Computed values

Compound; Symmetry; Case; Functional; Result; measured
Bi2Th; P4/nmm, No. 129; start: r²SCAN; G₀W₀@r2SCAN; "lifetime of electrons at 2 eV by G0W0 21.9 fs; inelastic mean free path of electrons at 2 eV by G0W0 2.2 nm; lifetime of holes at 2 eV by G0W0 5.4 fs; inelastic mean free path of holes at 2 eV by G0W0 1.9 nm; inelastic mean free path of electrons at 5 eV by G0W0 0.6 nm"; -
Dy2O3; R-3c, No. 167; -; DFT (r2SCAN); energy of formation -3.9 eV per atom; Dy2O3 (Ia-3): formation enthalpy -1863.1 kJ/mol (298 K)
GaMnFe2; Fm-3m, No. 225; -; OFR2; volume 11 Å³ per atom; -
Al2MgO4 spinel; Fd-3m, No. 227; -; hybrid DFT (HSE06); computed band gap 7.2 eV; -